First-principles data

According to r2SCAN, Mo-doped MgZnO2 (Pmc2₁), 6.25% Mo_Zn, 1.3×10²¹ cm⁻³ (ordered alloy, periodic array of neutral dopants, at the undoped r2SCAN lattice, site symmetry 1, no spin-orbit coupling) (remark: not checked against measurements; another form is close in energy, and other methods may prefer it; dopant states pin the Fermi level, so the carrier count is an estimate) has an average energy above E_V of the second-lowest majority-spin Mo d-derived level in the CB of 4.16 eV, a lowest energy of the second-lowest majority-spin Mo d-like level lying in the conduction band, measured from the valence-band maximum of 3.95 eV, an upper edge of the second-lowest majority-spin molybdenum d level in the conduction band above the valence-band maximum of 4.30 eV, a fractional occupancy of the second-lowest Mo d-derived level in the conduction band, majority spin of 0.0 % and a localisation on Mo of the next-to-lowest majority-spin Mo d level in the conduction band of 61 %.